First-principles data

r2SCAN+rVV10 gives a surface O atom (bonded to Ga and In, and to Ga of the adsorbate; 0.4 Å below the adsorbate-free surface's top heavy atom) beside the adsorbed product of the step O-GaEt2* + H2O → O-GaEt(OH)* + C2H6 (earlier: GaEt3 binds at O-H and loses Et as C2H6) on amorphous InGaZnO₄ with a surface OH density of 6.9 nm⁻² (adsorbed at an areal density of 0.86/nm²) (remark: one small patch, and a learned potential made the glass; the surface is metastable, as it has a lower form; the product may have lower forms) an O–Ga bond length of 1.95 Å, an O–In bond length of 2.08 Å and a surface–adsorbate O–Ga bond length of 1.88 Å.